* Ti2AlN (P63/mmc): DFT-PBEsol V/N 12.9 A^3/atom
* ScTeCl (Pmmn): rev-vdW-DF2 electron effective mass m* 1.30 m_e
* PbNiBiF (P4/nmm): DFT-PBEsol optical reflectivity at a wavelength of 589 nm 49.28 %, n at 589 nm 2.830, k at 589 nm 2.766, n at 193 nm 1.010, k at 193 nm 1.915
* VNbMoRu₃ (P4mm): MACE-MPA-0 (machine-learned potential) V/N 15.0 A^3/atom
* MnFe₄Co₄Ni (P4mm), -3% uniaxial strain along [110]: PBEsol+DMFT largest long-lived d-shell local moment in the paramagnetic state 1.719 Bohr magnetons, instantaneous d-shell moment (maximum over sites) 2.343 Bohr magnetons, ratio of the quasiparticle effective mass to the band mass 2.821
* SiGe₅O₁₂ (Cm), at 4.5 GPa: optPBE-vdW calculated E_g (direct) 3.814 eV
* YInCO (P63mc): revTPSS electron effective mass m* 0.25 m_e
* LaCoZn (P-62m): DFT-r2SCAN E_f -0.08 eV atom⁻¹
* W₂RuCo₅ (Amm2), +1.5% uniaxial strain along [010]: DFT-PBEsol DOS within ~0.2 eV of E_F 0.900 states/eV per atom, strain energy E_s 3.392 meV/atom, uniaxial stress σ (positive in tension) 6.057 GPa
* VPSe (Immm): DFT-PBEsol V/N 14.8 A^3/atom
* GeH₃F₂NOS (P1̄), at 0.5 GPa: rVV10 (remark: doubtful) directional harmonic mean hole mass ⟨1/m_h*⟩⁻¹ 4.426 m_e
* xenon (Fm3̄m), at 8 GPa: DSH calculated E_gap 8.21 eV [experiment: Xe (solid, Fm-3m) at ambient pressure: band gap = 9.33 eV]
* CuCo3Ni2 (Amm2): HISS net magnetization 1.29 μB per atom
* vanadium digermanide (P6₂22): DFT-PBEsol DOS within ~0.2 eV of E_F 0.638 states/eV per atom
* Ca₄MgTe₅ (R3̄m), at 6 GPa: DFT-HSE06 relative volume variation -10.86 %
* Y2AsBi (P4/mmm): MS-B86bl DOS within ~0.2 eV of E_F 0.102 states/eV per atom
* CdTlN₃O₆ (R3): mTASK (remark: doubtful) directional harmonic mean hole mass ⟨1/m_h*⟩⁻¹ 1.594 m_e
* famatinite (Cu₃SbS₄), +0.8% uniaxial strain along [110]: PET-MAD-S 1.6 (machine-learned potential) strain energy E_s 0.289 meV/atom, uniaxial stress σ (positive in tension) 0.613 GPa
* Ni₂InCuSn₄ (P3̄m1), on the lattice of Ni2PdCuSn4: DFT-PBEsol stiffness matrix element C33 189.3 GPa, stiffness matrix element C44 65.21 GPa, isotropic Poisson ratio (VRH) 0.341, v_L (polycrystal) 4.734 km s⁻¹, polycrystalline shear wave velocity 2.328 km s⁻¹, Debye temperature Θ_D from the average sound velocity 298.0 K
* Ni₂AgS₄ (P2/m): mTASK DOS within ~0.4 eV of E_F 0.259 states/eV per atom
* MgGeS₃ (C2/c): DFT-PBEsol electron effective mass m* 0.30 m_e
* ScAl₂Ga₂N₅ (Imm2): DFT-r2SCAN Debye temperature Θ_D from the average sound velocity 644.8 K
* LaMnP2 (R-3m): DFT-r2SCAN V/N 20.5 A^3/atom
* CH₅NS₂ (Pc), at 4 GPa: DD-RSH-CAM calculated E_g (direct) 3.487 eV